Computed values

formula  space group  theory  remark  result
monoclinic Ca₂SnO₂Se₂  C2/m, monoclinic  r2SCAN  -  electronic part of the relative permittivity (ε_el) 5.50; vibrational part of the static dielectric constant 11.2; optical index n 2.34; Δn 0.355; reflectance in the transparent region below the gap 0.162; high-frequency polarizability α_∞ 19.7 Å³ per formula unit
Sr2CrTaO6  Fm-3m  PBEsol+U  has imaginary modes  electronic part of the relative permittivity (ε_el) 5.33; optical index n 2.31; Δn 0.000; reflectance in the transparent region below the gap 0.156; high-frequency polarizability α_∞ 17.1 Å³ per formula unit; frequency of the highest polar LO mode 775 1/cm